Formula; Symmetry; Case; Method; Remark; Result
Pt6AuSn; P4/mmm; Au_Sn^× defect, 32-atom cell; r2SCAN; -; DOS within ~0.4 eV of E_F 0.857 states/eV per atom
PuB2C; R-3m; -; BEEF-vdW; -; "DOS within ~0.4 eV of E_F 1.242 states/eV per atom; DOS spin polarization near E_F 81.11 %; largest on-site spin moment 4.851 Bohr magnetons"
TaRh6Pt5; Cmmm; Ag_Pt defect (site 2 of 3), 1 in 15; PBEsol; -; DOS within ~0.4 eV of E_F 1.135 states/eV per atom
Co3Ni3Cu4; P3m1; -; HSE06; -; "DOS within ~0.4 eV of E_F 0.333 states/eV per atom; DOS spin polarization near E_F -31.10 %; largest on-site spin moment 2.155 Bohr magnetons"
NiSi2; Fm-3m; Rh substituting for Si, 1 in 32; r2SCAN; -; DOS within ~0.4 eV of E_F 0.232 states/eV per atom
Sr2IrPt3Ga4; C222; -; HISS; -; DOS within ~0.4 eV of E_F 0.314 states/eV per atom
AgCu2I4; I-4; neutral Ag vacancy, 35-atom cell; r2SCAN+SOC; -; DOS within ~0.4 eV of E_F 0.764 states/eV per atom
ordered FeTe1.5Se0.5; Pm; -; PBEsol; -; DOS within ~0.4 eV of E_F 0.304 states/eV per atom
YSc2O4; Cmcm; P_O defect (next to 2 Sc and 2 Y), 1 in 24; LDA; -; DOS within ~0.4 eV of E_F 0.202 states/eV per atom
Ba2CuN2; I4/mmm; Rb substituting for Ba, 1 in 10; HSE06; -; DOS within ~0.4 eV of E_F 0.484 states/eV per atom
NiAs-type AlAs; P63/mmc; Bi substituting for Al, 12.5% Bi; HSEsol; -; DOS within ~0.4 eV of E_F 0.146 states/eV per atom
MgScCo4B4; P4/mmm; v_Mg^× defect, 40-atom cell; r2SCAN; -; DOS within ~0.4 eV of E_F 0.370 states/eV per atom
SrBiAs; C2/c; K substituting for Sr, 1 in 10; PBEsol; doubtful; DOS within ~0.4 eV of E_F 0.337 states/eV per atom
ScV2AlO6; R3; Zn substituting for Al, 1 in 4; PBEsol; -; "DOS within ~0.4 eV of E_F 0.456 states/eV per atom; DOS spin polarization near E_F 98.33 %; total spin moment m_s of the cell 15 Bohr magnetons; largest on-site spin moment 1.481 Bohr magnetons"
Hf3Ni7; P-1; -; PBEsol; -; DOS within ~0.4 eV of E_F 0.670 states/eV per atom
Nb4VC2N3; P3m1; -; HSE12s; -; DOS within ~0.4 eV of E_F 0.389 states/eV per atom
B2 BeCu; -; Si_Be defect, 1 in 16; WC; -; DOS within ~0.4 eV of E_F 0.225 states/eV per atom
FeIr6Ga5; C2/m; Pd substituting for Ir (next to 1 Fe and 7 Ga), 1 in 12; r2SCAN+rVV10; -; "DOS within ~0.4 eV of E_F 0.337 states/eV per atom; DOS spin polarization near E_F -17.20 %; total spin moment m_s of the cell 8.403 Bohr magnetons; largest on-site spin moment 3.405 Bohr magnetons"
MgPd3In3; R-3m; Pb_In defect, 1 in 12; r2SCAN; -; DOS within ~0.4 eV of E_F 0.391 states/eV per atom
Ru2Co3; P3m1; Pd_Co defect (site 4 of 6), 16.7% Pd; BEEF-vdW; -; "DOS within ~0.4 eV of E_F 1.040 states/eV per atom; DOS spin polarization near E_F -25.70 %; total spin moment m_s of the cell 7.818 Bohr magnetons; largest on-site spin moment 1.801 Bohr magnetons"
HfRu3C; Pm-3m; -; rMS-RPBEl; -; DOS within ~0.4 eV of E_F 0.303 states/eV per atom
NbCoPtAl; F222; -; LDA; doubtful: the average over energy may be far from the value at the Fermi level itself, and can even change the other way; DOS within ~0.4 eV of E_F 0.682 states/eV per atom
V3W3Mo; P-1; -; PBEsol; -; DOS within ~0.4 eV of E_F 0.737 states/eV per atom
MnPt2Sn4; R-3m; -; PBEsol; -; "DOS within ~0.4 eV of E_F 0.417 states/eV per atom; DOS spin polarization near E_F -15.57 %; largest on-site spin moment 3.402 Bohr magnetons"